Fe3Ni (space group P63/mmc) | DFT-r2SCAN (remark: not the ground state) | lowest optical phonon at the zone centre (negative if imaginary): -38.69 cm⁻¹
LaYTl2TeS3 (space group Pm, #6) | DFT (LDA) | computed band gap: 1.41 eV
Pt4BP (space group P4/mmm, #123) | DFT-HSE06 | computed band gap: 0.00 eV
HfCuAl (space group P-6m2, #187) | DFT-r2SCAN | resistivity times mean free path, ρλ (along c): 10.03 10⁻¹⁶ Ω m²
MgCdS2 (space group R3m, #160), (0001) in-plane biaxial strain of -1.5% | CHGNet 0.3.0 (machine-learned potential) | volume: 24.4 Å³/atom
ErPt5 (space group P6/mmm, #191) | DFT-HSE06 (remark: doubtful) | density of states within about 0.2 eV of the Fermi level: 0.525 states/eV per atom
IrPtCu (space group P4/nmm) | MACE-MPA-0 (machine-learned potential) | lowest optical phonon at the zone centre (negative if imaginary): 67.93 cm⁻¹
Y3As2Bi (space group P-3m1, #164), (0001) in-plane biaxial strain of +0.8% | r²SCAN+D3(BJ)-ATM | volume: 26.7 Å³/atom
Rb2LuGaBr6 (space group R-3, #148) | TM | computed band gap: 3.19 eV
Ca2AuAs (space group Fm-3m, #225) | optB88-vdW | lowest optical phonon at the zone centre (negative if imaginary): 72.15 cm⁻¹
In5P2As3 (space group Cm, #8) | r²SCAN+D3(BJ)-ATM | energy of formation: -0.37 eV/atom
NaCuHgHfSSe3 (space group P1) | DFT-PBEsol | energy of formation: -0.69 eV/atom